DFT results

rhombohedral P2SnZn (space group R3m) was studied in r2SCAN+rVV10, where its elastic shear modulus equals 41 GPa and its Young's modulus equals 104 GPa.

orthorhombic HN2O2PRa2 (space group P212121) was studied in DFT-HSE06, where its calculated band gap Eg equals 4.1 eV.

Within r2SCAN+U, Ti3IrO8 (space group P-421m) is found to have a density of 6.07 g/cm3 and a decomposition energy ΔEd (compound minus competing phases) of 62 meV per atom.

trigonal Ba2IrNiO6 (space group P3m1) was studied in r2SCAN+U, where its maximum on-site magnetic moment equals 1.76 Bohr magnetons, its Js equals 0.06 T, its abs((N_↑ − N_↓)/(N_↑ + N_↓)) at EF equals 48 % and its magnetic energy difference ΔE = E_other − EFM (lowest-energy other order) equals -13 meV per magnetic atom.